DFT results

We ran GGA-PBEsol on neutral Va_Si (next to 2 Co and 2 Ni) in CoNi₂Si₆ (Immm, orthorhombic) (36-atom supercell) and found that its electronic density of states near the Fermi level (within about 0.4 eV) is 0.222 states/eV per atom.
When Ga₅P₃AsSb (Cm, monoclinic) is calculated with r²SCAN, the unit-cell edge length a is 6.894 Å, the b-axis length is 3.980 Å and the cell parameter along the c axis is 16.44 Å.